Calculated properties

isolated system of one neutral helium atom and one neutral bromine atom, lowest potential curve found, separated-atom asymptote set to zero by scalar-relativistic ωB97M-V (remark: not checked against measurements) => E_int at R = 2.2 Å 0.234 eV, E_int at R = 2.4 Å 0.100 eV, E_int at R = 2.6 Å 0.039 eV, E_int at R = 2.8 Å 0.012 eV
isolated system of one neutral beryllium atom and one neutral sodium atom, lowest potential curve found, separated-atom asymptote set to zero by scalar-relativistic PBE0 (remark: not checked against measurements) => E_int at R = 1.2 Å 8.699 eV, E_int at R = 1.3 Å 6.793 eV, E_int at R = 1.4 Å 5.358 eV, E_int at R = 1.5 Å 4.220 eV, E_int at R = 1.6 Å 3.296 eV, E_int at R = 1.8 Å 1.944 eV